Relaxed structures from a DFT study of SiH3SiH2SiH2 adsorbed on Si-terminated Mo3Si(110) precovered with 3.7 PF3 per nm²

They can include metastable forms and reference structures, such as a clean host or a free molecule. Learned potentials proposed many of the starting structures, and made any amorphous part.

A slab (F15H7Mo48P5Si27), relaxed in rev-vdW-DF2 with the first 32 atoms held:
102
Lattice="11.9807 0 0 -3.9936 11.2955 0 0 0 25" pbc="T T F"
Si 5.99 0 6
Si 9.984 1.412 6
Si 1.997 2.824 6
Si 5.99 4.236 6
Si -1.997 5.648 6
Si 1.997 7.06 6
Si 5.99 8.472 6
Si -1.997 9.884 6
Mo 0.499 0.706 6.865
Mo 3.494 0.706 6.865
Mo -0.499 3.53 6.865
Mo 8.486 3.53 6.865
Mo 4.493 6.354 6.865
Mo 7.488 6.354 6.865
Mo 0.499 9.178 6.865
Mo 3.494 9.178 6.865
Mo 7.987 0.706 7.729
Mo 5.99 2.118 7.729
Mo 3.994 3.53 7.729
Mo 1.997 4.942 7.729
Mo 0 6.354 7.729
Mo -1.997 7.766 7.729
Mo 7.987 9.178 7.729
Mo 5.99 10.589 7.729
Mo 1.498 2.118 8.594
Mo 10.483 2.118 8.594
Mo 6.489 4.942 8.594
Mo 9.485 4.942 8.594
Mo 2.496 7.766 8.594
Mo 5.491 7.766 8.594
Mo -1.498 10.589 8.594
Mo 1.498 10.589 8.594
Si 11.973 0 9.436
Si 3.997 1.409 9.443
Si 7.99 2.824 9.446
Si 0 4.24 9.428
Si 0.001 8.478 9.419
Si 3.991 9.888 9.435
Si 4.014 5.654 9.451
Si 7.976 7.057 9.459
Mo 9.437 0.629 10.317
Mo 6.542 0.778 10.316
Mo 5.443 3.46 10.303
Mo 2.549 3.586 10.294
Mo 1.464 6.251 10.302
Mo -1.449 6.438 10.312
Mo -2.589 9.122 10.31
Mo 6.529 9.251 10.331
Mo 1.989 0.713 11.142
Mo 0.01 2.143 11.14
Mo 10.002 3.541 11.136
Mo 3.965 7.782 11.101
Mo 1.988 9.19 11.121
Mo -0.016 10.597 11.139
Mo 7.997 4.953 11.158
Mo 6.003 6.372 11.222
Mo -0.414 7.895 12.015
Mo 3.597 5.084 12.136
Mo 4.367 10.434 12.242
Mo 4.386 1.98 12.259
Mo 7.602 2.241 12.251
Mo 0.439 4.849 12.298
Mo 8.475 7.65 12.304
Mo 7.608 10.784 12.257
Si 9.928 1.342 12.637
Si 5.935 4.1 12.64
Si 1.909 7.005 12.637
Si 6.041 0.083 12.661
Si 2.042 2.914 12.655
Si -1.929 5.684 12.659
Si 6.129 8.601 12.687
Si -2.031 9.807 12.655
Si 4.914 6.58 13.737
H 3.736 5.314 13.938
H 4.398 10.647 13.994
Si 4.324 8.864 14.424
P 4.138 1.696 14.606
P 7.893 2.499 14.618
P 7.805 11.281 14.588
P 0.503 5.013 14.671
P 8.618 7.446 14.688
H 5.86 6.017 14.766
H 1.052 9.189 14.786
F 0.393 1.414 14.942
F 3.072 0.618 15.056
F 9.176 3.291 15.081
F 8.536 6 15.337
F -0.07 6.292 15.402
F 5.302 1.143 15.533
F 6.864 3.332 15.495
F -0.277 3.94 15.52
F 1.859 4.948 15.48
F -2.097 7.953 15.475
F 10.558 0.025 15.564
F 8.037 1.275 15.6
F 3.698 2.867 15.567
F 7.528 8.098 15.634
Si 2.273 8.958 15.616
H 5.25 9.14 15.572
F -3.221 10.471 15.557
H 2.14 7.692 16.396
H 2.465 10.097 16.565

A slab (F15H7Mo48P5Si27), relaxed in rev-vdW-DF2 with the first 32 atoms held:
102
Lattice="11.9807 0 0 -3.9936 11.2955 0 0 0 25" pbc="T T F"
Si 5.99 0 6
Si 9.984 1.412 6
Si 1.997 2.824 6
Si 5.99 4.236 6
Si -1.997 5.648 6
Si 1.997 7.06 6
Si 5.99 8.472 6
Si -1.997 9.884 6
Mo 0.499 0.706 6.865
Mo 3.494 0.706 6.865
Mo -0.499 3.53 6.865
Mo 8.486 3.53 6.865
Mo 4.493 6.354 6.865
Mo 7.488 6.354 6.865
Mo 0.499 9.178 6.865
Mo 3.494 9.178 6.865
Mo 7.987 0.706 7.729
Mo 5.99 2.118 7.729
Mo 3.994 3.53 7.729
Mo 1.997 4.942 7.729
Mo 0 6.354 7.729
Mo -1.997 7.766 7.729
Mo 7.987 9.178 7.729
Mo 5.99 10.589 7.729
Mo 1.498 2.118 8.594
Mo 10.483 2.118 8.594
Mo 6.489 4.942 8.594
Mo 9.485 4.942 8.594
Mo 2.496 7.766 8.594
Mo 5.491 7.766 8.594
Mo -1.498 10.589 8.594
Mo 1.498 10.589 8.594
Si -0.002 0.004 9.437
Si 7.986 2.818 9.444
Si 0 4.22 9.431
Si 3.987 5.626 9.444
Si 7.983 7.057 9.417
Si -0.003 8.472 9.413
Si 3.986 9.89 9.436
Si 3.981 1.411 9.451
Mo 9.423 0.642 10.322
Mo 6.54 0.774 10.323
Mo 5.431 3.448 10.315
Mo 1.463 6.264 10.296
Mo -1.403 6.422 10.298
Mo -2.561 9.106 10.302
Mo 6.503 9.295 10.299
Mo 2.532 3.593 10.394
Mo -0.007 2.103 11.132
Mo 10 3.53 11.139
Mo 7.984 4.936 11.12
Mo 5.995 6.36 11.131
Mo 4.001 7.772 11.136
Mo 1.973 9.158 11.133
Mo -0.015 10.567 11.139
Mo 1.983 0.686 11.151
Mo 8.405 7.643 12.013
Mo 0.363 4.898 12.209
Mo -0.416 7.887 12.203
Mo 4.369 10.411 12.242
Mo 4.392 1.929 12.26
Mo 7.631 2.271 12.257
Mo 3.64 5.121 12.274
Mo 7.587 10.677 12.282
Si 6.063 0.072 12.632
Si 5.942 4.117 12.622
Si 9.956 5.722 12.617
Si 1.971 6.996 12.617
Si 6.083 8.539 12.633
Si 9.96 1.306 12.663
Si -2.03 9.795 12.66
Si 2.032 2.844 12.753
H -0.559 7.938 14.015
Si -0.102 6.334 14.383
Si 0.723 3.735 14.487
P 3.923 9.83 14.544
P 4.209 1.296 14.585
P 8.064 2.823 14.556
P 4.172 5.425 14.604
P 7.797 10.626 14.647
F 9.187 3.936 14.743
F 2.648 8.915 14.79
F 5.528 6.183 14.926
F -0.163 11.074 14.87
H -0.355 2.824 14.976
H 1.087 6.727 15.208
F 0.911 0.262 15.299
F 4.927 8.938 15.393
F 8.157 9.299 15.43
F 7.006 3.531 15.498
F 5.442 1.367 15.572
F 8.647 1.845 15.644
F 3.15 1.895 15.596
F 4.378 4.213 15.593
F 3.285 6.288 15.59
F 6.612 11.083 15.594
H 1.529 4.191 15.659
H 8.83 6.465 15.656
F 3.593 10.862 15.684
Si -1.737 6.377 16.12
H -1.379 7.629 16.855
H -1.558 5.207 17.029

A slab (F15Mo48P5Si24), relaxed in rev-vdW-DF2 with the first 32 atoms held:
92
Lattice="11.9807 0 0 -3.9936 11.2955 0 0 0 25" pbc="T T F"
Si 5.99 0 6
Si 9.984 1.412 6
Si 1.997 2.824 6
Si 5.99 4.236 6
Si -1.997 5.648 6
Si 1.997 7.06 6
Si 5.99 8.472 6
Si -1.997 9.884 6
Mo 0.499 0.706 6.865
Mo 3.494 0.706 6.865
Mo -0.499 3.53 6.865
Mo 8.486 3.53 6.865
Mo 4.493 6.354 6.865
Mo 7.488 6.354 6.865
Mo 0.499 9.178 6.865
Mo 3.494 9.178 6.865
Mo 7.987 0.706 7.729
Mo 5.99 2.118 7.729
Mo 3.994 3.53 7.729
Mo 1.997 4.942 7.729
Mo 0 6.354 7.729
Mo -1.997 7.766 7.729
Mo 7.987 9.178 7.729
Mo 5.99 10.589 7.729
Mo 1.498 2.118 8.594
Mo 10.483 2.118 8.594
Mo 6.489 4.942 8.594
Mo 9.485 4.942 8.594
Mo 2.496 7.766 8.594
Mo 5.491 7.766 8.594
Mo -1.498 10.589 8.594
Mo 1.498 10.589 8.594
Si 11.977 0.005 9.437
Si 3.986 1.411 9.445
Si 7.993 2.822 9.437
Si 0.003 4.24 9.433
Si 4.003 5.652 9.427
Si 7.988 7.052 9.445
Si 0.001 8.482 9.428
Si 3.991 9.879 9.43
Mo 9.428 0.625 10.316
Mo 6.512 0.805 10.31
Mo 5.467 3.429 10.31
Mo 2.558 3.604 10.321
Mo 1.438 6.269 10.31
Mo -1.448 6.437 10.321
Mo -2.583 9.121 10.31
Mo 6.575 9.232 10.31
Mo 0.007 2.134 11.143
Mo 9.996 3.542 11.143
Mo 4.001 7.767 11.14
Mo 1.995 9.185 11.14
Mo 1.984 0.701 11.151
Mo 7.987 4.928 11.151
Mo 5.998 6.34 11.159
Mo -0.015 10.592 11.159
Mo 3.582 5.059 12.029
Mo -0.419 7.887 12.029
Mo 4.406 10.467 12.026
Mo 4.377 1.986 12.255
Mo 7.588 2.234 12.262
Mo 0.444 4.864 12.309
Mo 8.401 7.613 12.255
Mo 7.564 10.723 12.262
Si 9.95 1.363 12.639
Si 6.069 0.08 12.657
Si 2.016 2.898 12.67
Si 5.91 4.14 12.67
Si -1.934 5.69 12.67
Si 1.958 7.005 12.652
Si 6.039 8.572 12.658
Si -2.06 9.776 12.67
P 4.078 1.696 14.614
P 7.873 2.384 14.633
P 8.23 7.233 14.613
P 7.611 11.04 14.633
P 0.587 5.065 14.67
F 2.845 0.813 15.066
F 7.81 5.777 15.068
F -0.027 1.195 15.158
F 9.124 3.194 15.16
F 1.984 4.994 15.406
F 0.056 6.358 15.407
F 5.146 0.932 15.504
F 8.056 1.096 15.522
F 7.154 7.984 15.505
F 6.337 10.785 15.522
F 3.851 2.913 15.587
F 6.803 3.105 15.553
F -0.167 3.999 15.556
F -2.527 7.427 15.584
F -3.333 10.272 15.552
